DFT results

| compound | system | method | remark | Zn 1s BE shift (initial state only) vs. mean Zn BE of the defect-free film [eV] | Zn 1s binding energy shift in the initial-state approximation, relative to the same atom without the defect [eV] |
|---|---|---|---|---|---|
| a-GaZnO (Ga:Zn = 2:1) | Zn atom (bonded to 4 O; 2.79 Å from the defect) at an O vacancy holding two H (charge 0; as two H on metals; the missing O was bonded to 3 Ga; nearest metals Ga at 1.9 Å, Ga at 2.0 Å, Ga at 2.4 Å, Ga at 3.3 Å and Ga at 3.4 Å) | DFT (r2SCAN) | not checked against measurements; a learned potential made the glass; with the core hole its sign may differ | 0.10 | -0.09 |
| amorphous mixed oxide of indium, gallium and zinc in the atomic proportions 2:1:1 | Zn atom (bonded to 4 O; 3.67 Å from the defect) at an O vacancy holding two H (charge 0; as two H on metals; the missing O was bonded to 1 In, 1 Ga and 1 Zn; nearest metals Zn at 1.5 Å, Ga at 2.0 Å, In at 2.2 Å, Ga at 2.8 Å and Zn at 3.7 Å) | DFT (r2SCAN) | not checked against measurements; a learned potential made the glass; with the core hole its sign may differ | -0.22 | -0.06 |
| amorphous mixed oxide of indium, gallium and zinc in the atomic proportions 2:2:1 | Zn atom (bonded to 4 O; 3.28 Å from the defect) at interstitial H (charge -1; as H on metal; nearest metals In at 1.8 Å, Ga at 1.9 Å, Zn at 3.3 Å, In at 3.4 Å and In at 3.4 Å) | DFT (r2SCAN) | not checked against measurements; a learned potential made the glass; usually not the lowest form at this charge; includes a lasting rearrangement of the glass; without the cell's charged background, about 0.2 eV higher per unit of positive charge; with the core hole its sign may differ | 0.13 | -0.39 |
| amorphous In-Ga-Zn oxide (In:Ga:Zn = 1:3:6) | Zn atom (bonded to 4 O; 3.31 Å from the defect) at an O vacancy holding two H (charge 0; as two H on metals; the missing O was bonded to 1 In, 1 Ga and 2 Zn; nearest metals Ga at 1.8 Å, Zn at 1.8 Å, Zn at 2.5 Å, In at 2.9 Å and Zn at 3.5 Å) | DFT (r2SCAN) | not checked against measurements; a learned potential made the glass; includes a lasting rearrangement of the glass; with the core hole its sign may differ | 0.20 | 0.10 |
| low-density a-InGaZnO₄ model with ρ = 5.53 g·cm⁻³ | Zn atom (bonded to 3 O; to 4 O without the defect; 2.55 Å from the defect) at interstitial H (charge -1; as a hydroxyl; nearest metals Ga at 2.3 Å, Zn at 2.6 Å, In at 2.8 Å, In at 2.8 Å and Zn at 2.9 Å) | DFT (r2SCAN) | not checked against measurements; a learned potential made the glass; it may ionize in a larger cell; metals trap two of the electrons, and in HSE06 such forms are almost never as stable as charge +1; includes a lasting rearrangement of the glass; without the cell's charged background, about 0.2 eV higher per unit of positive charge; with the core hole its sign may differ | 0.83 | 0.85 |
| amorphous mixed oxide of indium, gallium and zinc in the atomic proportions 1:1:2 | Zn atom (bonded to 4 O; 3.77 Å from the defect) at an O vacancy (charge +2; the missing O was bonded to 2 Ga and 1 Zn; nearest metals Ga at 2.1 Å, Zn at 2.4 Å, Zn at 3.1 Å, Ga at 3.2 Å and Zn at 3.5 Å) | DFT (r2SCAN) | not checked against measurements; a learned potential made the glass; without the cell's charged background, about 0.2 eV higher per unit of positive charge; with the core hole its sign may differ | -0.64 | -0.04 |
| amorphous mixed oxide of indium, gallium and zinc in the atomic proportions 3:1:2 | Zn atom (bonded to 5 O; 3.92 Å from the defect) at an O vacancy holding two H (charge 0; as two H on metals; the missing O was bonded to 2 In, 1 Ga and 1 Zn; nearest metals In at 2.1 Å, In at 2.1 Å, Ga at 2.3 Å, Zn at 2.8 Å and Ga at 3.3 Å) | DFT (r2SCAN) | not checked against measurements; a learned potential made the glass; includes a lasting rearrangement of the glass; with the core hole its sign may differ | -0.07 | 0.22 |
| amorphous mixed oxide of indium, gallium and zinc in the atomic proportions 3:1:1 | Zn atom (bonded to 4 O; 3.42 Å from the defect) at interstitial H (charge -1; as a hydroxyl; nearest metals In at 2.7 Å, In at 2.8 Å, In at 2.9 Å, Ga at 2.9 Å and Zn at 3.1 Å) | DFT (r2SCAN) | not checked against measurements; a learned potential made the glass; it may ionize in a larger cell; metals trap two of the electrons, and in HSE06 such forms are almost never as stable as charge +1; includes a lasting rearrangement of the glass; without the cell's charged background, about 0.2 eV higher per unit of positive charge; with the core hole its sign may differ | 0.34 | 0.17 |
| amorphous mixed oxide of indium, gallium and zinc in the atomic proportions 5:1:3 | Zn atom (bonded to 4 O; 3.83 Å from the defect) at an O vacancy holding one H (charge -1; as H on metal; the missing O was bonded to 1 Ga and 2 Zn; nearest metals In at 1.6 Å, In at 1.8 Å, Zn at 1.9 Å, Zn at 3.5 Å and In at 3.6 Å) | DFT (r2SCAN) | not checked against measurements; a learned potential made the glass; it may ionize in a larger cell; metals trap two of the electrons, and in HSE06 such forms are almost never as stable as charge +1; without the cell's charged background, about 0.2 eV higher per unit of positive charge; with the core hole its sign may differ | 0.03 | -0.15 |
| amorphous In-Ga-Zn oxide (In:Ga:Zn = 1:1:4) | Zn atom (bonded to 4 O; 3.89 Å from the defect) at interstitial H (charge +1; as a hydroxyl; nearest metals Zn at 2.3 Å, Zn at 2.4 Å, Zn at 2.4 Å, In at 2.5 Å and Zn at 2.6 Å) | DFT (r2SCAN) | not checked against measurements; a learned potential made the glass; includes a lasting rearrangement of the glass; without the cell's charged background, about 0.2 eV higher per unit of positive charge; with the core hole its sign may differ | 0.34 | 0.06 |
| a-InZnO (In:Zn = 1:3) | Zn atom (bonded to 4 O; 3.96 Å from the defect) at an O vacancy holding one H (charge -1; as H on metal; the missing O was bonded to 1 In and 3 Zn; nearest metals Zn at 1.5 Å, Zn at 1.8 Å, In at 2.0 Å, Zn at 2.5 Å and Zn at 3.1 Å) | DFT (r2SCAN) | not checked against measurements; a learned potential made the glass; it may ionize in a larger cell; metals trap two of the electrons, and in HSE06 such forms are almost never as stable as charge +1; without the cell's charged background, about 0.2 eV higher per unit of positive charge; with the core hole its sign may differ | 0.23 | -0.07 |
| amorphous Ga-Zn oxide (Ga:Zn = 1:5) | Zn atom (bonded to 4 O; 3.03 Å from the defect) (the lower in shift of 2 such) at an O vacancy holding two H (charge 0; as two H on metals; the missing O was bonded to 2 Ga and 1 Zn; nearest metals Ga at 1.7 Å, Zn at 1.9 Å, Ga at 2.9 Å, Zn at 3.4 Å and Zn at 3.6 Å) | DFT (r2SCAN) | not checked against measurements; a learned potential made the glass; includes a lasting rearrangement of the glass; with the core hole its sign may differ | -0.70 | -0.54 |